First-principles data

Task: estimate the DD-RSH-CAM result for Cu$_{2}$ZnCdV$_{2}$O$_{8}$ (C2/m, monoclinic).
Answer: calculated band-gap energy 3.57 eV

Q: What does HSE06 give for CuSnSb (Pmn2$_{1}$, orthorhombic)?
A: The calculated band-gap energy is 0.00 eV.

Q: What does HSE06 give for Ag$_{3}$InAl$_{6}$ (P$\bar{3}$m1, trigonal)?
A: The calculated band-gap energy is 0.00 eV.

Task: estimate the HSE06 result for Ca$_{3}$Mg (P$\bar{6}$m2, hexagonal).
Answer: calculated band-gap energy 0.00 eV

Q: What does mBEEF give for Ti$_{4}$Pt$_{4}$In$_{2}$BiSb (I$\bar{4}$, tetragonal) (+1.5% uniaxial strain along [110])?
A: The calculated band-gap energy is 0.84 eV.

Q: What does PBEsol0 give for Zn$_{2}$SnGeSb$_{4}$ (I$\bar{4}$, tetragonal)?
A: The calculated band-gap energy is 1.20 eV.

Task: estimate the r2SCAN result for LuZrTi$_{2}$P$_{2}$ (I4mm, tetragonal).
Answer: calculated band-gap energy 0.00 eV

Q: What does HSEsol give for InAl$_{2}$N$_{3}$ (Imm2, orthorhombic) (+0.5% biaxial strain in the (010) plane)?
A: The calculated band-gap energy is 2.86 eV.

Task: estimate the HSEsol result for SrSnS2 (P4/mmm).
Answer: calculated band-gap energy 0.19 eV

Task: estimate the HSE06 result for IrNiSi$_{2}$ (Pmm2, orthorhombic).
Answer: calculated band-gap energy 0.00 eV

Task: estimate the PBEsol+DMFT result for SrMn2Sb2 (I4/mmm) (at 0.5 GPa).
Answer: calculated band-gap energy 0.00 eV

Q: What does DD-RSH-CAM give for AlBN$_{2}$ (Pmn2$_{1}$, orthorhombic) (+3% biaxial strain in the (100) plane)?
A: The calculated band-gap energy is 5.94 eV.

Task: estimate the LDA result for Pb2Zn3S2Te3 (R3m).
Answer: calculated band-gap energy 0.36 eV

Task: estimate the r2SCAN-L result for indium antimonide (InSb) (Cmcm, orthorhombic) (+2.4% biaxial strain in the (010) plane).
Answer: calculated band-gap energy 0.00 eV
Measurements on unstrained InSb (zincblende, F-43m) find a band gap of 0.17 eV (300 K).

Task: estimate the HSE12s result for Ac$_{2}$O$_{2}$Se (P$\bar{3}$m1, trigonal).
Answer: calculated band-gap energy 3.36 eV

Task: estimate the PBEsol result for Ruddlesden–Popper Sr$_{3}$Ti$_{2}$O$_{7}$ (+2.25% shear strain between [100] and [001]).
Answer: calculated band-gap energy 1.92 eV
Measurements on unstrained Sr3Ti2O7 (layered perovskite, I4/mmm) find a band gap of 3.2 eV.